DFT-r2SCAN gives a nearest-neighbor V_Hf–Ta_Hf pair in ordered Hf0.5Zr0.5O2 in Pc (chemically ordered alloy, most stable configuration at every charge state) (remark: not checked against measurements) a lowest principal value of the elastic dipole tensor for q = -3, EF = E_VBM (positive = expansive) of 0.6 eV, a median eigenvalue of Pij for q = -3 and EF = Ev (positive = lattice expansion) of 8.1 eV and a maximum eigenvalue of the elastic dipole tensor Pij for q = -3 and EF = E_VBM (positive = expansive) of 10.4 eV.
LAK + Landauer transport gives Ta at the Σ3 (112) symmetric tilt boundary with a [1-10] tilt axis in fcc iridium (Ir-site substitution, solute areal density 2.76 nm⁻²) (remark: the same calculation in r2SCAN missed its lab check on pure metals' clean boundaries; the solute hardly binds there; the solute's site lies off the boundary plane; may not be converged) an additional specific resistance due to the solute of 0.133 fΩ m², a resistance-area product of 0.737 fΩ m², a mean electron reflectance of 59.2 % and an area-normalized Landauer conductance of 0.8031 ×10¹⁵ S/m².
LAK on r2SCAN geometries gives an O atom (bonded to 1 In, 1 Ga and 1 Zn; 3.53 Å from the defect) at an O vacancy with one H 3.7 Å away (charge -1; as H on metal; the missing O was bonded to 1 In, 1 Ga and 1 Zn; the metals nearest to the vacant site are In at 2.2 Å, In at 2.6 Å, Ga at 3.3 Å, Zn at 3.6 Å and Ga at 3.8 Å) in non-crystalline In–Ga–Zn oxide with [In]:[Ga]:[Zn] = 2:1:1 (remark: such values missed their lab check; a learned potential made the glass; it may ionize in a larger cell; metals trap two of the electrons, and in HSE06 such forms are almost never as stable as charge +1; includes a lasting rearrangement of the glass) a C_Q(¹⁷O) of 3.96 MHz.
transition-state theory on r2SCAN+rVV10 gives the reaction O-H* + O-AlMeCl* → (O)2AlCl* + CH4 (later ligand exchange; following O-H* + AlMe2Cl → O-AlMeCl* + CH4; the grafted Al is bonded to one O and two OH of the surface) on OH-terminated amorphous Ta2O5 (4.7 OH/nm²) (1.27 nm² supercell) (remark: this method missed its lab check on barriers; one patch of a glass that a learned potential made) a log10 of the rate constant in s⁻¹ at 100 °C of 3.3, a log10 of the rate constant in s⁻¹ at 200 °C of 5.1, a log10 of the rate constant in s⁻¹ at 300 °C of 6.3 and a log10 of the rate constant in s⁻¹ at 400 °C of 7.1.
HISS gives an O vacancy near the interface of HfO2/SiO2 on Si(001) (model 2) (0.3 Å into the amorphous HfO2 from interface 3, the second interface of SiO2 with HfO2, at a site bonded to 3 Hf) (remark: one site in one model; shallow levels aren't counted; the defect moves or rebonds away from this site; a lower structure may be missing) an equilibrium charge state for any Fermi level position in the Si gap of 2 e.
DFT-r2SCAN predicts that polar Pca2₁ HfO2 containing Sc on 12.5% of cation sites together with compensating O-site vacancies on 3.12% of O sites ((111) film, -2% biaxial strain, Hf28Sc4O62 SQS cell, homogeneous polarization switching with polar and spacer layers interchanged) (remark: the same calculation in r2SCAN+rVV10 missed its lab check; real films switch at far lower fields) has an intrinsic Ec from the steepest slope of the path (forward) of 13.9 MV/cm and an ideal coercive field from the steepest point of the switching energy profile, backward of 7.3 MV/cm.
r2SCAN on HSE06 geometries predicts that Na on Zn's site next to Na on Zn's site in wurtzite ZnO in P63mc (charge -1, spin 1/2, about Cs symmetry, nucleus: Zn with 4 O at 1.92 to 1.99 Å, 3.08 Å from the atom with the most spin) (remark: the isotropic part lacks core polarization) has a ⁶⁷Zn isotropic hyperfine interaction A_iso of -3.82 MHz and an axial component (A∥ − A_iso)/2 of the ⁶⁷Zn hyperfine tensor of -0.17 MHz.
LC-ωPBE-D3(BJ)/SMD//B3LYP-D4 gives the aqueous cleavage of the Ti-N bond of Ti(OOH)(OH)2-NHTi(OH)3 (a cluster model of titanium nitride in peroxide) by HF2⁻ (plus 3 explicit H2O, etchant conc. 1 M, route beginning with attachment of the incoming group to the metal) (remark: this method missed its lab check; includes the metal's uptake of water; the metal may hold too few waters; forms with a further bridge, which can be much lower, were left out) a ΔG of the reactant complex vs. separated reactants (25 °C) of -3.6 kJ mol⁻¹, a G(TS1) − G(separated reactants) for Ti–F formation at 25 °C of 5.9 kJ mol⁻¹, a ΔG of the intermediate vs. separated reactants (bond intact, new ligand other than H2O on the metal, 25 °C) of -41.7 kJ mol⁻¹ and a free energy of the product complex with respect to the isolated reactants at 25 °C of -108.3 kJ mol⁻¹.
optB88-vdW//rev-vdW-DF2 gives the decomposition of *HCOOH to *HCO and *OH on PF3-modified Ru(0001) (PF3 coverage 2.9 nm⁻²) (supercell area of 1.02 nm²) (remark: the same calculation in rev-vdW-DF2 missed its lab check on clean surfaces' barriers; any barrier to entering the layer is left out) an ETS relative to the gas-phase reactant of -0.61 eV.
LAK ΔSCF on r2SCAN geometries gives the O atom (of those within 4 Å) whose 1s level changes most at an O vacancy holding two H (charge 0) in non-crystalline In–Ga–Zn oxide with [In]:[Ga]:[Zn] = 1:2:1 (remark: not checked against measurements; a learned potential made the glass; some sites include a lasting rearrangement of the glass) an average O 1s binding energy shift of 8 sites with respect to the O average in the defect-free film of -0.34 eV, an O 1s binding energy minus its mean over O atoms in the defect-free film, lowest of 8 sites of -0.83 eV, a XPS binding-energy shift of O 1s from the oxygen average in the defect-free film (highest value among 8 sites) of 0.27 eV and a 1-standard-deviation spread of the O 1s XPS chemical shift over 8 sites of 0.41 eV.
HSE06 ΔSCF predicts that an O atom (bonded to 2 Si at 1.65 to 1.66 Å with an angle of 144°; 3.3 Å from the defect's centre; 2.8 Å into the amorphous SiO2 from the SiO2/HfO2 interface nearest the channel's lower face) at a Si dangling bond (backed by two Ge and one Si) with added S (charge -1; 0.2 Å into the Si0.75Ge0.25 from the Si0.75Ge0.25/SiO2 interface at the channel's lower face) in a stack of HfO2 with an interfacial layer of SiO2 on Si0.75Ge0.25(001) strained to match silicon (remark: atoms' shifts narrowly missed their lab check; one small model of the interface; the alloy is an ordered stand-in) has an EB(O 1s, with defect) − EB(O 1s, same atom without defect) of -0.56 eV.
r2SCAN on HSE06 geometries predicts that C on Al's site next to Hf on Al's site in α-Al2O3 in R-3c (charge +1, spin 1/2, about C3 symmetry, nucleus: O with 2 Al at 1.77 to 1.80 Å and 1 Hf at 1.99 Å, 2.65 Å from the atom with the most spin, mean of 3 alike) (remark: this charge is never the stable one; in a test radical the isotropic part was over 25% off the all-electron value) has an isotropic ¹⁷O hyperfine constant A_iso of -8.01 MHz and a ¹⁷O anisotropic hfi parameter (A∥ − a)/2 of -3.30 MHz.
PBEsol on HSE06 geometries gives the point defect Y_Ge in rutile GeO2 in P4_2/mnm (charge 0, spin 1/2, about Cs symmetry, nucleus: O with 3 Ge at 1.88 to 1.93 Å, 2.58 Å from the atom with the most spin, mean of 2 alike) an isotropic ¹⁷O hyperfine constant A_iso of -3.37 MHz, a ¹⁷O anisotropic hfi parameter (A∥ − a)/2 of -7.96 MHz, a ¹⁷O nuclear quadrupole coupling e²Qq/h of 6.95 MHz and a ∫(ρ↑ − ρ↓) dV over the atom's Voronoi cell of 0.048 electrons.
LDA on r2SCAN+rVV10 geometries predicts that a shorted capacitor of polar (Pca21) Hf0.5Zr0.5O2 (001) between Ta-ended TaN(111) electrodes (8 cation planes thick, ordered alloy, rock-salt TaN strained to fit the film, abrupt single-domain model, polarization counted from cubic fluorite, with 1/2 O removed and 1/2 N added for each outermost cation at its top interface, polarized away from the top interface) (remark: not checked against measurements; an electrode reconstructed; an electrode reconstructed in the reference capacitor; includes any change in the interface's reconstruction) has an energy change from the stoichiometric interface (relative to O2 and N2 at 0 K, uncorrected) of 0.81 eV per O replaced.
DFT-HSE06 gives C on N's site next to Ti on Al's site in wurtzite AlN in P63mc (charge -1, spin 1/2, about Cs symmetry, nucleus: Al with 3 N at 1.91 to 1.92 Å and 1 C at 1.92 Å, 3.0 Å from the atom with the most spin) (remark: the isotropic part lacks core polarization) a smallest-magnitude principal value of the ²⁷Al hyperfine tensor of -3.29 MHz, a ²⁷Al principal hyperfine constant Aii (middle in magnitude) of -4.70 MHz and a largest-magnitude principal value of the ²⁷Al hyperfine tensor of -5.68 MHz.
DFT-PBEsol predicts that the band of the Si-O stretch of O bonded to B and Si (mixed with the B-Cl stretch of Cl bonded to B; one mode per cell) at the reacting site after the step O-SiMe3* + BCl3 → O-BCl2* + SiMe3Cl (earlier: SiMe3(NMe2) binds at O-H and loses NMe2 as HNMe2) on α-cristobalite SiO2(101) with a single-silanol density of 4.9 nm⁻² (1.6 nm² surface cell) (remark: not checked against measurements; the product may have lower forms) has a per-cell infrared absorption intensity for light polarized normal to the surface of 0.3 km/mol.